{"compound": "C₂H₆KN₄O₄P", "space_group": "Fdd2", "system": "conduction-band electrons", "method": "r2SCAN+SOC", "remark": "The electrons are so heavy that they may hop rather than move in bands, which the calculation assumes", "Seebeck coefficient (1e+18 cm⁻³ doping, 300 K) [uV/K]": -785, "Seebeck coefficient (1e+19 cm⁻³ doping, 300 K) [uV/K]": -587, "Seebeck coefficient (1e+20 cm⁻³ doping, 300 K) [uV/K]": -388, "Seebeck coefficient (1e+21 cm⁻³ doping, 300 K) [uV/K]": -189}
{"compound": "CuGa₂AsTe₂", "space_group": "I4̄m2", "system": "p-type transport", "method": "HSE06+SOC", "Seebeck coefficient (1e+18 cm⁻³ doping, 300 K) [uV/K]": 356, "Seebeck coefficient (1e+19 cm⁻³ doping, 300 K) [uV/K]": 194, "Seebeck coefficient (1e+20 cm⁻³ doping, 300 K) [uV/K]": 92, "Seebeck coefficient (1e+21 cm⁻³ doping, 300 K) [uV/K]": 32}
{"compound": "CdBeSe₂", "space_group": "Cm", "system": "conduction-band electrons", "method": "HSE06+SOC", "Seebeck coefficient (1e+18 cm⁻³ doping, 300 K) [uV/K]": -276, "Seebeck coefficient (1e+19 cm⁻³ doping, 300 K) [uV/K]": -109, "Seebeck coefficient (1e+20 cm⁻³ doping, 300 K) [uV/K]": -29}
{"compound": "tetragonal Ruddlesden-Popper Sr₃Hf₂O₇", "system": "p-type transport", "method": "HSE06+SOC", "Seebeck coefficient (1e+18 cm⁻³ doping, 300 K) [uV/K]": 619, "Seebeck coefficient (1e+19 cm⁻³ doping, 300 K) [uV/K]": 421, "Seebeck coefficient (1e+20 cm⁻³ doping, 300 K) [uV/K]": 229, "Seebeck coefficient (1e+21 cm⁻³ doping, 300 K) [uV/K]": 99}
{"compound": "ZnSiN₂", "space_group": "I4̄2d", "system": "conduction-band electrons", "method": "r2SCAN+SOC", "Seebeck coefficient (1e+18 cm⁻³ doping, 300 K) [uV/K]": -386, "Seebeck coefficient (1e+19 cm⁻³ doping, 300 K) [uV/K]": -206, "Seebeck coefficient (1e+20 cm⁻³ doping, 300 K) [uV/K]": -76}
{"compound": "ThCr2Si2-type BaZn₂As₂", "system": "conduction-band electrons", "method": "HSE06+SOC", "Seebeck coefficient (1e+18 cm⁻³ doping, 300 K) [uV/K]": -353, "Seebeck coefficient (1e+19 cm⁻³ doping, 300 K) [uV/K]": -168, "Seebeck coefficient (1e+20 cm⁻³ doping, 300 K) [uV/K]": -48}
{"compound": "Ag2HgSiTe2Se2", "space_group": "C2", "system": "electrons", "method": "r2SCAN+SOC", "remark": "The undoped crystal's own electrons and holes change the coefficient by 10 μV/K or more up to 10¹⁹ per cm³ at 900 K, and the second set's often at heavier doping and lower temperature too. Those values hang on the gap, and on giving electrons and holes the same relaxation time. r2SCAN usually makes a gap too narrow. HSE06 gives these bands a gap of 0.88 eV", "Seebeck coefficient (1e+18 cm⁻³ doping, 300 K) [uV/K]": -241, "Seebeck coefficient (1e+19 cm⁻³ doping, 300 K) [uV/K]": -97, "Seebeck coefficient (1e+20 cm⁻³ doping, 300 K) [uV/K]": -70}
{"compound": "cubic K₂NaYF₆", "system": "conduction-band electrons", "method": "r2SCAN+SOC", "Seebeck coefficient (1e+18 cm⁻³ doping, 300 K) [uV/K]": -420, "Seebeck coefficient (1e+19 cm⁻³ doping, 300 K) [uV/K]": -227, "Seebeck coefficient (1e+20 cm⁻³ doping, 300 K) [uV/K]": -76}
{"compound": "SrGaGeH", "space_group": "P3m1", "system": "conduction-band electrons", "method": "r2SCAN+SOC", "remark": "The undoped crystal's own electrons and holes change the coefficient by 10 μV/K or more up to 10¹⁸ per cm³ at 900 K, and the second set's often at heavier doping and lower temperature too. Those values hang on the gap, and on giving electrons and holes the same relaxation time. r2SCAN usually makes a gap too narrow. HSE06 gives these bands a gap of 0.97 eV", "Seebeck coefficient (1e+18 cm⁻³ doping, 300 K) [uV/K]": -508, "Seebeck coefficient (1e+19 cm⁻³ doping, 300 K) [uV/K]": -312, "Seebeck coefficient (1e+20 cm⁻³ doping, 300 K) [uV/K]": -131, "Seebeck coefficient (1e+21 cm⁻³ doping, 300 K) [uV/K]": -33}
{"compound": "beta-MgSO₄", "system": "conduction-band electrons", "method": "r2SCAN+SOC", "Seebeck coefficient (1e+18 cm⁻³ doping, 300 K) [uV/K]": -407, "Seebeck coefficient (1e+19 cm⁻³ doping, 300 K) [uV/K]": -216, "Seebeck coefficient (1e+20 cm⁻³ doping, 300 K) [uV/K]": -70}
{"compound": "CdSiN2", "space_group": "I-42d", "system": "holes", "method": "HSE06+SOC", "Seebeck coefficient (1e+18 cm⁻³ doping, 300 K) [uV/K]": 619, "Seebeck coefficient (1e+19 cm⁻³ doping, 300 K) [uV/K]": 422, "Seebeck coefficient (1e+20 cm⁻³ doping, 300 K) [uV/K]": 234, "Seebeck coefficient (1e+21 cm⁻³ doping, 300 K) [uV/K]": 108}
{"compound": "Sb₈Se₃S₉", "space_group": "P1̄", "system": "conduction-band electrons", "method": "HSE", "Seebeck coefficient (1e+18 cm⁻³ doping, 300 K) [uV/K]": -518, "Seebeck coefficient (1e+19 cm⁻³ doping, 300 K) [uV/K]": -322, "Seebeck coefficient (1e+20 cm⁻³ doping, 300 K) [uV/K]": -140, "Seebeck coefficient (1e+21 cm⁻³ doping, 300 K) [uV/K]": -16}
{"compound": "AgMgGaF6", "space_group": "P-31c", "system": "electrons", "method": "HSE06+SOC", "Seebeck coefficient (1e+18 cm⁻³ doping, 300 K) [uV/K]": -412, "Seebeck coefficient (1e+19 cm⁻³ doping, 300 K) [uV/K]": -219, "Seebeck coefficient (1e+20 cm⁻³ doping, 300 K) [uV/K]": -70}
{"compound": "Sb8Te9", "space_group": "R-3m", "system": "holes", "method": "HSE06+SOC", "Seebeck coefficient (1e+18 cm⁻³ doping, 300 K) [uV/K]": 56, "Seebeck coefficient (1e+19 cm⁻³ doping, 300 K) [uV/K]": 80, "Seebeck coefficient (1e+20 cm⁻³ doping, 300 K) [uV/K]": 65, "Seebeck coefficient (1e+21 cm⁻³ doping, 300 K) [uV/K]": 38}
{"compound": "CaLa₂PdO₆", "space_group": "P2₁/c", "system": "conduction-band electrons", "method": "r2SCAN+SOC", "Seebeck coefficient (1e+18 cm⁻³ doping, 300 K) [uV/K]": -716, "Seebeck coefficient (1e+19 cm⁻³ doping, 300 K) [uV/K]": -518, "Seebeck coefficient (1e+20 cm⁻³ doping, 300 K) [uV/K]": -323, "Seebeck coefficient (1e+21 cm⁻³ doping, 300 K) [uV/K]": -147}
{"compound": "Nb₂MoO₈", "space_group": "P1", "system": "conduction-band electrons", "method": "r2SCAN+SOC", "Seebeck coefficient (1e+18 cm⁻³ doping, 300 K) [uV/K]": -529, "Seebeck coefficient (1e+19 cm⁻³ doping, 300 K) [uV/K]": -333, "Seebeck coefficient (1e+20 cm⁻³ doping, 300 K) [uV/K]": -154, "Seebeck coefficient (1e+21 cm⁻³ doping, 300 K) [uV/K]": -53}
{"compound": "Sr₄Bi₂O", "space_group": "I4/mmm", "system": "p-type transport", "method": "r2SCAN+SOC", "remark": "The undoped crystal's own electrons and holes change the coefficient by 10 μV/K or more up to 10¹⁸ per cm³ at 900 K, and the second set's often at heavier doping and lower temperature too. Those values hang on the gap, and on giving electrons and holes the same relaxation time. r2SCAN usually makes a gap too narrow. HSE06 gives these bands a gap of 0.86 eV", "Seebeck coefficient (1e+18 cm⁻³ doping, 300 K) [uV/K]": 387, "Seebeck coefficient (1e+19 cm⁻³ doping, 300 K) [uV/K]": 210, "Seebeck coefficient (1e+20 cm⁻³ doping, 300 K) [uV/K]": 84, "Seebeck coefficient (1e+21 cm⁻³ doping, 300 K) [uV/K]": 15}
{"compound": "vacancy-ordered double perovskite Rb₂PdBr₆", "space_group": "Fm3̄m", "system": "conduction-band electrons", "method": "HSE06+SOC", "Seebeck coefficient (1e+18 cm⁻³ doping, 300 K) [uV/K]": -478, "Seebeck coefficient (1e+19 cm⁻³ doping, 300 K) [uV/K]": -284, "Seebeck coefficient (1e+20 cm⁻³ doping, 300 K) [uV/K]": -114, "Seebeck coefficient (1e+21 cm⁻³ doping, 300 K) [uV/K]": -29}
{"compound": "vacancy-ordered double perovskite Cs₂TeBr₆", "system": "p-type transport", "method": "HSE06+SOC", "Seebeck coefficient (1e+18 cm⁻³ doping, 300 K) [uV/K]": 696, "Seebeck coefficient (1e+19 cm⁻³ doping, 300 K) [uV/K]": 498, "Seebeck coefficient (1e+20 cm⁻³ doping, 300 K) [uV/K]": 299, "Seebeck coefficient (1e+21 cm⁻³ doping, 300 K) [uV/K]": 95}
{"compound": "CsLiBr₂", "space_group": "P4/nmm", "system": "p-type transport", "method": "HSE06+SOC", "Seebeck coefficient (1e+18 cm⁻³ doping, 300 K) [uV/K]": 640, "Seebeck coefficient (1e+19 cm⁻³ doping, 300 K) [uV/K]": 442, "Seebeck coefficient (1e+20 cm⁻³ doping, 300 K) [uV/K]": 244, "Seebeck coefficient (1e+21 cm⁻³ doping, 300 K) [uV/K]": 72}
{"compound": "Cs₃(NH₃)₄F₃", "space_group": "I4̄3d", "system": "p-type transport", "method": "r2SCAN+SOC", "remark": "The holes are so heavy that they may hop rather than move in bands, which the calculation assumes", "Seebeck coefficient (1e+18 cm⁻³ doping, 300 K) [uV/K]": 755, "Seebeck coefficient (1e+19 cm⁻³ doping, 300 K) [uV/K]": 557, "Seebeck coefficient (1e+20 cm⁻³ doping, 300 K) [uV/K]": 359, "Seebeck coefficient (1e+21 cm⁻³ doping, 300 K) [uV/K]": 167}
{"compound": "ZB GaAs", "system": "conduction-band electrons", "method": "HSE06+SOC", "Seebeck coefficient (1e+18 cm⁻³ doping, 300 K) [uV/K]": -157, "Seebeck coefficient (1e+19 cm⁻³ doping, 300 K) [uV/K]": -48, "Seebeck coefficient (1e+20 cm⁻³ doping, 300 K) [uV/K]": -75}
{"compound": "TiCoRuAl", "space_group": "F-43m", "system": "electrons", "method": "r2SCAN+SOC", "remark": "The undoped crystal's own electrons and holes change the coefficient by 10 μV/K or more up to 10¹⁹ per cm³ at 300 K, up to 10²⁰ at 600 K and up to 10²¹ at 900 K, and the second set's often at heavier doping and lower temperature too. Those values, of which some even have their sign reversed, hang on the gap, and on giving electrons and holes the same relaxation time. HSE06 gives these bands a gap of 0.80 eV", "Seebeck coefficient (1e+18 cm⁻³ doping, 300 K) [uV/K]": -65, "Seebeck coefficient (1e+19 cm⁻³ doping, 300 K) [uV/K]": -325, "Seebeck coefficient (1e+20 cm⁻³ doping, 300 K) [uV/K]": -244, "Seebeck coefficient (1e+21 cm⁻³ doping, 300 K) [uV/K]": -75}
{"compound": "defect chalcopyrite ZnAl₂Se₄", "system": "p-type transport", "method": "HSE06+SOC", "Seebeck coefficient (1e+18 cm⁻³ doping, 300 K) [uV/K]": 581, "Seebeck coefficient (1e+19 cm⁻³ doping, 300 K) [uV/K]": 384, "Seebeck coefficient (1e+20 cm⁻³ doping, 300 K) [uV/K]": 200, "Seebeck coefficient (1e+21 cm⁻³ doping, 300 K) [uV/K]": 84}
{"compound": "rhombohedral BS", "system": "conduction-band electrons", "method": "HSE06+SOC", "Seebeck coefficient (1e+18 cm⁻³ doping, 300 K) [uV/K]": -639, "Seebeck coefficient (1e+19 cm⁻³ doping, 300 K) [uV/K]": -441, "Seebeck coefficient (1e+20 cm⁻³ doping, 300 K) [uV/K]": -249, "Seebeck coefficient (1e+21 cm⁻³ doping, 300 K) [uV/K]": -83}
{"compound": "SrAg₂GeSe₄", "space_group": "I222", "system": "conduction-band electrons", "method": "r2SCAN+SOC", "remark": "The undoped crystal's own electrons and holes change the coefficient by 10 μV/K or more up to 10¹⁹ per cm³ at 600 K and up to 10¹⁹ at 900 K, and the second set's often at heavier doping and lower temperature too. Those values hang on the gap, and on giving electrons and holes the same relaxation time. r2SCAN usually makes a gap too narrow. HSE06 gives these bands a gap of 0.73 eV", "Seebeck coefficient (1e+18 cm⁻³ doping, 300 K) [uV/K]": -415, "Seebeck coefficient (1e+19 cm⁻³ doping, 300 K) [uV/K]": -228, "Seebeck coefficient (1e+20 cm⁻³ doping, 300 K) [uV/K]": -79, "Seebeck coefficient (1e+21 cm⁻³ doping, 300 K) [uV/K]": -48}
{"compound": "MgAgAs-type HoAuSn", "system": "conduction-band electrons", "method": "r2SCAN+SOC", "remark": "The undoped crystal's own electrons and holes change the coefficient by 10 μV/K or more up to 10²⁰ per cm³ at 300 K, up to 10²⁰ at 600 K and up to 10²⁰ at 900 K, and the second set's often at heavier doping and lower temperature too. Those values hang on the overlap, and on giving electrons and holes the same relaxation time. r2SCAN can close a real gap. In the DFT code and without spin-orbit coupling, HSE06 gives these bands a gap of 0.21 eV", "Seebeck coefficient (1e+18 cm⁻³ doping, 300 K) [uV/K]": -40, "Seebeck coefficient (1e+19 cm⁻³ doping, 300 K) [uV/K]": -53, "Seebeck coefficient (1e+20 cm⁻³ doping, 300 K) [uV/K]": -105, "Seebeck coefficient (1e+21 cm⁻³ doping, 300 K) [uV/K]": -34}
{"compound": "Ca₅(AsO₄)₃F", "space_group": "P1̄", "system": "p-type transport", "method": "HSE06+SOC", "remark": "The holes are so heavy that they may hop rather than move in bands, which the calculation assumes", "Seebeck coefficient (1e+18 cm⁻³ doping, 300 K) [uV/K]": 759, "Seebeck coefficient (1e+19 cm⁻³ doping, 300 K) [uV/K]": 561, "Seebeck coefficient (1e+20 cm⁻³ doping, 300 K) [uV/K]": 364, "Seebeck coefficient (1e+21 cm⁻³ doping, 300 K) [uV/K]": 179}
{"compound": "Cu2HgSiTe3S", "space_group": "Cm", "system": "holes", "method": "HSE06+SOC", "Seebeck coefficient (1e+18 cm⁻³ doping, 300 K) [uV/K]": 367, "Seebeck coefficient (1e+19 cm⁻³ doping, 300 K) [uV/K]": 186, "Seebeck coefficient (1e+20 cm⁻³ doping, 300 K) [uV/K]": 72, "Seebeck coefficient (1e+21 cm⁻³ doping, 300 K) [uV/K]": 42}
{"compound": "Cs2LiVS4", "space_group": "Fddd", "system": "electrons", "method": "r2SCAN+SOC", "Seebeck coefficient (1e+18 cm⁻³ doping, 300 K) [uV/K]": -564, "Seebeck coefficient (1e+19 cm⁻³ doping, 300 K) [uV/K]": -367, "Seebeck coefficient (1e+20 cm⁻³ doping, 300 K) [uV/K]": -180, "Seebeck coefficient (1e+21 cm⁻³ doping, 300 K) [uV/K]": -64}
{"compound": "Cs₆OCl₄", "space_group": "R3̄c", "system": "p-type transport", "method": "HSE06+SOC", "remark": "The holes are so heavy that they may hop rather than move in bands, which the calculation assumes", "Seebeck coefficient (1e+18 cm⁻³ doping, 300 K) [uV/K]": 804, "Seebeck coefficient (1e+19 cm⁻³ doping, 300 K) [uV/K]": 606, "Seebeck coefficient (1e+20 cm⁻³ doping, 300 K) [uV/K]": 407, "Seebeck coefficient (1e+21 cm⁻³ doping, 300 K) [uV/K]": 205}
{"compound": "ZnV₂O₂F₈", "space_group": "P1̄", "system": "conduction-band electrons", "method": "r2SCAN+SOC", "remark": "The electrons are so heavy that they may hop rather than move in bands, which the calculation assumes", "Seebeck coefficient (1e+18 cm⁻³ doping, 300 K) [uV/K]": -816, "Seebeck coefficient (1e+19 cm⁻³ doping, 300 K) [uV/K]": -618, "Seebeck coefficient (1e+20 cm⁻³ doping, 300 K) [uV/K]": -420, "Seebeck coefficient (1e+21 cm⁻³ doping, 300 K) [uV/K]": -224}